DFT results

| formula | system | theory | remark | result |
|---|---|---|---|---|
| bare (0001)-oriented ruthenium surface | ordered monolayer of the amine C6H7N (R-NH2 → RNH2*, R = phenyl), Γ = 4.54 molecules nm⁻², 2/cell | r2SCAN+rVV10 on rev-vdW-DF2 geometries | not checked against measurements; not every molecule is bonded to the surface | energy of reaction per attached molecule starting from the unfunctionalised substrate and the gas (negative if downhill) -1.16 eV |
| bare monoclinic ZrO2(-111) substrate | ordered monolayer of the sulfonic acid C12H26O3S (R-SO3H → RSO3* + H*, R = dodecyl, H* on a surface anion), Γ = 2.25 molecules nm⁻², 1/cell | rev-vdW-DF2 | not checked against measurements | energy of reaction per attached molecule starting from the unfunctionalised substrate and the gas (negative if downhill) -3.86 eV; area-normalised energy of reaction between the uncoated substrate and the vapour (negative when exothermic) -8.7 eV/nm² |
| bare (110)-oriented tantalum surface | ordered monolayer of the phosphonic acid C6H7O3P (R-PO(OH)2 → RPO3H* + ½ H2, R = phenyl), Γ = 3.72 molecules nm⁻², 2/cell | rev-vdW-DF2 | not checked against measurements | energy of reaction per attached molecule starting from the unfunctionalised substrate and the gas (negative if downhill) -3.34 eV; area-normalised energy of reaction between the uncoated substrate and the vapour (negative when exothermic) -12.5 eV/nm²; WF of the uncoated surface 4.98 eV |
| bare (111)-oriented silver surface | ordered monolayer of the thiol C6H6S (R-SH → RS* + ½ H2, R = phenyl), Γ = 3.47 molecules nm⁻², 1/cell | r2SCAN+rVV10 on rev-vdW-DF2 geometries | not checked against measurements; without the metal adatoms that real thiolates bind | energy of reaction per attached molecule starting from the unfunctionalised substrate and the gas (negative if downhill) -1.19 eV |
| bare (110)-oriented tungsten surface | ordered monolayer of the thiol C11H24S (R-SH → RS* + ½ H2, R = undecyl), Γ = 3.54 molecules nm⁻², 1/cell | BEEF-vdW on rev-vdW-DF2 geometries | not checked against measurements | energy of reaction per attached molecule starting from the unfunctionalised substrate and the gas (negative if downhill) -2.87 eV; WF of the uncoated surface 5.05 eV |
| bare α-Al2O3(0001) | ordered monolayer of the phosphonic acid C4H11O3P (R-PO(OH)2 → RPO3H* + H*, R = butyl, H* on a surface anion), 3.41 molecules per nm², 2 per cell | optB88-vdW on rev-vdW-DF2 geometries | not checked against measurements; protons moved, so the layer isn't quite the equation's product; includes a rearrangement of the surface | energy of reaction per attached molecule starting from the unfunctionalised substrate and the gas (negative if downhill) -4.11 eV |
| bare monoclinic HfO2(-111) substrate | ordered monolayer of the phosphonic acid C6H7O3P (R-PO(OH)2 → RPO3H* + H*, R = phenyl, H* on a surface anion), Γ = 4.58 molecules nm⁻², 2/cell | optB88-vdW on rev-vdW-DF2 geometries | not checked against measurements; a proton has passed between the heads, so the equation gives their average form | energy of reaction per attached molecule starting from the unfunctionalised substrate and the gas (negative if downhill) -3.11 eV |
| bare Mo(110) | ordered monolayer of the phosphonic acid C10H6F17O3P (R-PO(OH)2 → RPO3H* + ½ H2, R = 1H,1H,2H,2H-perfluorodecyl), 3.58 molecules per nm², 1 per cell | rev-vdW-DF2 | not checked against measurements | energy of reaction per attached molecule starting from the unfunctionalised substrate and the gas (negative if downhill) -3.36 eV; area-normalised energy of reaction between the uncoated substrate and the vapour (negative when exothermic) -12.0 eV/nm²; WF of the uncoated surface 4.86 eV |
| bare (111)-oriented copper surface | ordered monolayer of the phosphonic acid C6H7O3P (R-PO(OH)2 → RPO3H* + ½ H2, R = phenyl), Γ = 5.21 molecules nm⁻², 2/cell | rev-vdW-DF2 | not checked against measurements | energy of reaction per attached molecule starting from the unfunctionalised substrate and the gas (negative if downhill) -1.19 eV; area-normalised energy of reaction between the uncoated substrate and the vapour (negative when exothermic) -6.2 eV/nm²; WF of the uncoated surface 5.07 eV |
| pristine Cu2O(111) | ordered monolayer of the sulfonic acid C12H26O3S (R-SO3H → RSO3* + H*, R = dodecyl, H* on a surface anion), Γ = 4.84 molecules nm⁻², 3/cell | rev-vdW-DF2 | not checked against measurements; a non-stoichiometric surface may be more stable; not every molecule is bonded to the surface; protons moved, so the layer isn't quite the equation's product; includes a rearrangement of the surface | energy of reaction per attached molecule starting from the unfunctionalised substrate and the gas (negative if downhill) -2.49 eV; area-normalised energy of reaction between the uncoated substrate and the vapour (negative when exothermic) -12.1 eV/nm² |
| pristine TiN(100) | ordered monolayer of the carboxylic acid C9H18O2 (R-COOH → RCOO* + ½ H2, R = octyl), Γ = 3.2 molecules nm⁻², 2/cell | optB88-vdW on rev-vdW-DF2 geometries | not checked against measurements | energy of reaction per attached molecule starting from the unfunctionalised substrate and the gas (negative if downhill) -3.16 eV |
| bare Rh(111) | ordered monolayer of the phosphonic acid C12H27O3P (R-PO(OH)2 → RPO3H* + ½ H2, R = dodecyl), 3.22 molecules per nm², 1 per cell | BEEF-vdW on rev-vdW-DF2 geometries | not checked against measurements | energy of reaction per attached molecule starting from the unfunctionalised substrate and the gas (negative if downhill) -1.85 eV; WF of the uncoated surface 5.37 eV |
| hydroxylated (0001) surface of α-quartz SiO2 (geminal silanols, 9.7 OH/nm²) | ordered monolayer of the silanetriol C11H26O4Si (O-H* + R-Si(OH)3 → O-Si(OH)2R* + H2O, R = 11-hydroxyundecyl), Γ = 4.87 molecules nm⁻², 1/cell | rev-vdW-DF2 | not checked against measurements; the silanes aren't cross-linked; includes a rearrangement of the surface | energy of reaction per attached molecule starting from the unfunctionalised substrate and the gas (negative if downhill) -1.29 eV; area-normalised energy of reaction between the uncoated substrate and the vapour (negative when exothermic) -6.3 eV/nm² |
| bare (0001)-oriented cobalt surface | ordered monolayer of the carboxylic acid C9H18O2 (R-COOH → RCOO* + ½ H2, R = octyl), Γ = 5.44 molecules nm⁻², 2/cell | BEEF-vdW on rev-vdW-DF2 geometries | not checked against measurements | energy of reaction per attached molecule starting from the unfunctionalised substrate and the gas (negative if downhill) -1.07 eV; WF of the uncoated surface 5.14 eV |
| bare anatase TiO2(101) | ordered monolayer of the alcohol C4H10O (R-OH → RO* + H*, R = butyl, H* on a surface anion), 3.45 molecules per nm², 2 per cell | BEEF-vdW on rev-vdW-DF2 geometries | not checked against measurements; protons moved, so the layer isn't quite the equation's product | energy of reaction per attached molecule starting from the unfunctionalised substrate and the gas (negative if downhill) -0.96 eV |
| bare (111)-oriented gold surface | ordered monolayer of the thiol C2H6S (R-SH → RS* + ½ H2, R = ethyl), Γ = 3.92 molecules nm⁻², 2/cell | optB88-vdW on rev-vdW-DF2 geometries | not checked against measurements; without the metal adatoms that real thiolates bind; without the herringbone reconstruction | energy of reaction per attached molecule starting from the unfunctionalised substrate and the gas (negative if downhill) -0.67 eV |
| Si(111), with one H on each top Si atom | ordered monolayer of the alkene C14H28 (Si-H* + R-CH=CH2 → Si-CH2CH2R*, R = dodecyl), 3.13 molecules per nm², 2 per cell | rev-vdW-DF2 | not checked against measurements | energy of reaction per attached molecule starting from the unfunctionalised substrate and the gas (negative if downhill) -2.28 eV; area-normalised energy of reaction between the uncoated substrate and the vapour (negative when exothermic) -7.1 eV/nm² |